DFT results

Crystal  System  Functional  Remark  Formation energy with NH3(g) and H2(g) as reference states [eV]
NH2NH adsorbed on the Ru(0001) surface with 1.3 preadsorbed EtCp ligands per nm²  1.59 nm² cell  rev-vdW-DF2  this method missed its lab check on clean surfaces  0.27